Computed values

crystal & symmetry & theory & result \\
\hline
C₇H₁₄O₂Cl₂ & P1 & r²SCAN+rVV10 & electron effective mass along a direction 8° from [100] 0.49 m_0; electron effective mass at 14° from the normal to the ac plane 2.6 m_0; me* (8° from c*) 4.1 m_0 \\
NaLiPtO₃ & P2₁/m & r²SCAN & electron effective mass along b 0.93 m_0; me* (3° from c*) 3.5 m_0; electron effective mass along a direction 3° from [100] 5.0 m_0 \\
BaAu₂GeSeS₃ & P1 & r²SCAN+rVV10 & electron effective mass along a direction 8° from [100] 0.26 m_0; electron m* at 7° relative to [11̄1̄] 0.35 m_0; electron m* at 5° relative to [011̄] 0.43 m_0 \\
AgC2S2O6F6 & P-1 & r²SCAN+rVV10 & conduction-band effective mass along a 2.3 m_0 \\
RbAuBr₃ & C2/m & r²SCAN+rVV10 & electron effective mass along c 0.085 m_0; electron effective mass along b 0.25 m_0 \\
RbYP₂O₇ & P2₁/c & r²SCAN & electron m* at 15° relative to [101̄] 0.52 m_0; electron effective mass along b 0.54 m_0; electron m* at 8° relative to [101] 0.59 m_0 \\
Sr₂CaMoN₄ & Pmn2₁ & r²SCAN & conduction-band effective mass along a 1.5 m_0; electron effective mass along c 2.7 m_0; electron effective mass along b 3.2 m_0 \\
Ruddlesden–Popper SrNd₂Al₂O₇ & - & r²SCAN & electron effective mass in the ab plane 0.55 m_0; electron effective mass along c 0.79 m_0 \\
Li₂ThSnCl₈ & P1̄ & r²SCAN+rVV10 & electron effective mass along c 1.2 m_0; electron m* at 21° relative to [110] 23 m_0; electron m* at 22° relative to [11̄0] 30 m_0 \\
CaHgP₂O₇ & P1̄ & r²SCAN & electron effective mass at 8° from the normal to the ac plane 0.54 m_0; electron effective mass along a direction 18° from [001] 0.68 m_0; electron effective mass along a direction 20° from [100] 0.79 m_0 \\
Cu₃FeO₆ & Cmmm & r²SCAN+U & electron effective mass along b 0.91 m_0; conduction-band effective mass along a 1.0 m_0; electron effective mass along c 3.0 m_0 \\
Na₂LaHgF₈ & P1̄ & r²SCAN & electron m* at 3° relative to [11̄0] 4.6 m_0; electron effective mass along a direction 14° from [001] 23 m_0; electron m* at 21° relative to [110] 37 m_0 \\